Simulation summary

RuHCl$_5$ (space group #15) | r2SCAN+rVV10 | electron density of states mass: 8.8 m_e | effective density of conduction states at 300 K: 6.6e+20 per cm³ | distance to the next conduction band of its spin: 0.04 eV | hole mass: 5.0 m_e | hole density of states mass: 7.1 m_e | effective density of valence states at 300 K: 4.8e+20 per cm³
PrNdGeI2 (space group P3m1) | r2SCAN+rVV10 | electron density of states mass: 1.0 m_e | effective density of conduction states at 300 K: 2.6e+19 per cm³ | distance to the next conduction band: 2.45 eV | hole mass: 1.1 m_e | hole density of states mass: 2.0 m_e | effective density of valence states at 300 K: 7.3e+19 per cm³
beta-HfNBr (space group #166) | r2SCAN+rVV10 | electron density of states mass: 3.0 m_e | effective density of conduction states at 300 K: 1.3e+20 per cm³ | distance to the next conduction band: 1.26 eV | hole mass: 1.0 m_e | hole density of states mass: 1.4 m_e | effective density of valence states at 300 K: 4.1e+19 per cm³
CoAsO$_4$ (space group #74) | r2SCAN+U | electron density of states mass: 1.3 m_e | effective density of conduction states at 300 K: 3.6e+19 per cm³ | distance to the next conduction band: 0.27 eV | hole mass: 4.5 m_e | hole density of states mass: 17 m_e | effective density of valence states at 300 K: 1.8e+21 per cm³
C$_2$H$_8$Cl$_3$CuN (space group #15) | r2SCAN+rVV10 | electron density of states mass: 18 m_e | effective density of conduction states at 300 K: 1.9e+21 per cm³ | distance to the next conduction band of its spin: 0.00 eV | hole mass: 31 m_e | hole density of states mass: 12 m_e | effective density of valence states at 300 K: 1.1e+21 per cm³
MnPaAsO6 (space group P-31c) | r2SCAN+U | electron density of states mass: 12 m_e | effective density of conduction states at 300 K: 1.1e+21 per cm³ | distance to the next conduction band of its spin: 0.00 eV | hole mass: 3.1 m_e | hole density of states mass: 7.4 m_e | effective density of valence states at 300 K: 5e+20 per cm³
Ca$_2$Cu(PO$_4$)$_2$ (space group #12) | DFT (r2SCAN) | electron density of states mass: 9.5 m_e | effective density of conduction states at 300 K: 7.3e+20 per cm³ | distance to the next conduction band of its spin: 3.02 eV | hole mass: 7.5 m_e | hole density of states mass: 8.3 m_e | effective density of valence states at 300 K: 6e+20 per cm³
Cs2Pa3PuO12 (space group R-3m) | DFT (r2SCAN) | electron density of states mass: 20 m_e | effective density of conduction states at 300 K: 2.3e+21 per cm³ | distance to the next conduction band of its spin: 0.00 eV | hole mass: 2.8 m_e | hole density of states mass: 2.7 m_e | effective density of valence states at 300 K: 1.1e+20 per cm³
GdYBr$_3$ (space group #12) | r2SCAN+rVV10 | electron density of states mass: 3.2 m_e | effective density of conduction states at 300 K: 1.4e+20 per cm³ | distance to the next conduction band of its spin: 0.00 eV | hole mass: 4.2 m_e | hole density of states mass: 6.4 m_e | effective density of valence states at 300 K: 4.1e+20 per cm³
C$_{12}$H$_{12}$O$_4$ (space group #4) | r2SCAN+rVV10 | electron density of states mass: 6.6 m_e | effective density of conduction states at 300 K: 4.3e+20 per cm³ | distance to the next conduction band: 0.00 eV | hole mass: 3.5 m_e | hole density of states mass: 4.2 m_e | effective density of valence states at 300 K: 2.2e+20 per cm³
LaSe$_2$ (space group #28) | r2SCAN+rVV10 | electron density of states mass: 0.42 m_e | effective density of conduction states at 300 K: 6.9e+18 per cm³ | distance to the next conduction band: 0.62 eV | hole mass: 0.22 m_e | hole density of states mass: 2.1 m_e | effective density of valence states at 300 K: 7.5e+19 per cm³
AgGaO(SO4) (space group C2/c) | DFT (r2SCAN) | electron density of states mass: 0.42 m_e | effective density of conduction states at 300 K: 6.7e+18 per cm³ | distance to the next conduction band: 2.58 eV | hole mass: 5.0 m_e | hole density of states mass: 5.5 m_e | effective density of valence states at 300 K: 3.2e+20 per cm³
Ag$_2$MgNiF$_6$ (space group #225) | r2SCAN+U | electron density of states mass: 0.47 m_e | effective density of conduction states at 300 K: 8.1e+18 per cm³ | distance to the next conduction band of its spin: 2.47 eV | hole mass: 5.3 m_e | hole density of states mass: 7.3 m_e | effective density of valence states at 300 K: 4.9e+20 per cm³
MgMo$_2$O$_7$ (space group #4) | DFT (r2SCAN) | electron density of states mass: 8.8 m_e | effective density of conduction states at 300 K: 6.6e+20 per cm³ | distance to the next conduction band: 0.00 eV | hole mass: 41 m_e | hole density of states mass: 31 m_e | effective density of valence states at 300 K: 4.2e+21 per cm³
CaGeSeO$_6$ (space group #163) | DFT (r2SCAN) | electron density of states mass: 0.63 m_e | effective density of conduction states at 300 K: 1.3e+19 per cm³ | distance to the next conduction band: 0.38 eV | hole mass: 8.3 m_e | hole density of states mass: 24 m_e | effective density of valence states at 300 K: 2.9e+21 per cm³
C₄H₇AgN₂O₃ (space group C222₁) | r2SCAN+rVV10 | electron density of states mass: 5.1 m_e | effective density of conduction states at 300 K: 2.9e+20 per cm³ | distance to the next conduction band: 0.00 eV | hole mass: 3.3 m_e | hole density of states mass: 5.1 m_e | effective density of valence states at 300 K: 2.9e+20 per cm³
V5Se4S4 (space group C2/m) | DFT (r2SCAN) | electron density of states mass: 6.7 m_e | effective density of conduction states at 300 K: 4.3e+20 per cm³ | distance to the next conduction band of its spin: 0.00 eV | distance to the conduction bottom of the other spin: 0.19 eV | hole mass: 2.0 m_e | hole density of states mass: 3.5 m_e
NaSrMnH6 (space group F-43m) | DFT (r2SCAN) | electron density of states mass: 5.4 m_e | effective density of conduction states at 300 K: 3.2e+20 per cm³ | distance to the next conduction band of its spin: 0.00 eV | hole mass: 11 m_e | hole density of states mass: 11 m_e | effective density of valence states at 300 K: 9.7e+20 per cm³
Al2SbSe4 (space group P4/nnc) | r2SCAN+rVV10 | electron density of states mass: 3.3 m_e | effective density of conduction states at 300 K: 1.5e+20 per cm³ | distance to the next conduction band: 0.00 eV | hole mass: 2.3 m_e | hole density of states mass: 7.7 m_e | effective density of valence states at 300 K: 5.4e+20 per cm³
C22H14 (space group P21) | r2SCAN+rVV10 | electron density of states mass: 3.9 m_e | effective density of conduction states at 300 K: 1.9e+20 per cm³ | distance to the next conduction band: 0.00 eV | hole mass: 2.0 m_e | hole density of states mass: 2.1 m_e | effective density of valence states at 300 K: 7.7e+19 per cm³
RbK(O2)2 (space group C2/m) | DFT (r2SCAN) | electron density of states mass: 2.0 m_e | effective density of conduction states at 300 K: 7.4e+19 per cm³ | distance to the next conduction band of its spin: 0.24 eV | distance to the conduction bottom of the other spin: 4.12 eV | hole mass: 3.5 m_e | hole density of states mass: 2.7 m_e
CuHgSeBr (space group #51) | r2SCAN+rVV10 | electron density of states mass: 0.36 m_e | effective density of conduction states at 300 K: 5.4e+18 per cm³ | distance to the next conduction band: 0.65 eV | hole mass: 1.8 m_e | hole density of states mass: 2.4 m_e | effective density of valence states at 300 K: 9.2e+19 per cm³
Ag$_2$SnF$_8$ (space group #12) | DFT (r2SCAN) | electron density of states mass: 7.0 m_e | effective density of conduction states at 300 K: 4.6e+20 per cm³ | distance to the next conduction band of its spin: 0.03 eV | hole mass: 3.7 m_e | hole density of states mass: 8.4 m_e | effective density of valence states at 300 K: 6.1e+20 per cm³
C$_{10}$H$_{13}$NaO$_9$ (space group #2) | r2SCAN+rVV10 | electron density of states mass: 13 m_e | effective density of conduction states at 300 K: 1.2e+21 per cm³ | distance to the next conduction band: 0.00 eV | hole mass: 9.6 m_e | hole density of states mass: 9.8 m_e | effective density of valence states at 300 K: 7.8e+20 per cm³
MoTe$_2$ (space group #187) | r2SCAN+rVV10 | electron density of states mass: 2.5 m_e | effective density of conduction states at 300 K: 1e+20 per cm³ | distance to the next conduction band: 0.01 eV | hole mass: 2.0 m_e | hole density of states mass: 1.6 m_e | effective density of valence states at 300 K: 5e+19 per cm³
Na$_2$PbO$_3$ (space group #12) | DFT (r2SCAN) | electron density of states mass: 0.34 m_e | effective density of conduction states at 300 K: 4.9e+18 per cm³ | distance to the next conduction band: 2.62 eV | hole mass: 6.1 m_e | hole density of states mass: 14 m_e | effective density of valence states at 300 K: 1.3e+21 per cm³
CsPt$_2$Se$_3$ (space group #166) | r2SCAN+rVV10 | electron density of states mass: 0.98 m_e | effective density of conduction states at 300 K: 2.4e+19 per cm³ | distance to the next conduction band: 0.56 eV | hole mass: 1.8 m_e | hole density of states mass: 7.4 m_e | effective density of valence states at 300 K: 5e+20 per cm³
C$_{10}$H$_{16}$ClNO (space group #4) | r2SCAN+rVV10 | electron density of states mass: 3.2 m_e | effective density of conduction states at 300 K: 1.4e+20 per cm³ | distance to the next conduction band: 0.36 eV | hole mass: 5.0 m_e | hole density of states mass: 5.9 m_e | effective density of valence states at 300 K: 3.6e+20 per cm³
Ba₄CePd₃O₁₂ (space group #12) | DFT (r2SCAN) | electron density of states mass: 14 m_e | effective density of conduction states at 300 K: 1.3e+21 per cm³ | distance to the next conduction band: 0.00 eV | hole mass: 3.8 m_e | hole density of states mass: 7.8 m_e | effective density of valence states at 300 K: 5.4e+20 per cm³
Na2ZnGeBr6 (space group R3) | r2SCAN+rVV10 | electron density of states mass: 1.1 m_e | effective density of conduction states at 300 K: 2.7e+19 per cm³ | distance to the next conduction band: 0.67 eV | hole mass: 5.2 m_e | hole density of states mass: 9.6 m_e | effective density of valence states at 300 K: 7.4e+20 per cm³
Y$_2$MgTe$_4$ (space group #12) | r2SCAN+rVV10 | electron density of states mass: 1.3 m_e | effective density of conduction states at 300 K: 3.6e+19 per cm³ | distance to the next conduction band: 0.08 eV | hole mass: 0.57 m_e | hole density of states mass: 0.82 m_e | effective density of valence states at 300 K: 1.9e+19 per cm³
YbMgH$_4$ (space group #36) | DFT (r2SCAN) | electron density of states mass: 1.6 m_e | effective density of conduction states at 300 K: 5.3e+19 per cm³ | distance to the next conduction band: 1.10 eV | hole mass: 11 m_e | hole density of states mass: 12 m_e | effective density of valence states at 300 K: 1e+21 per cm³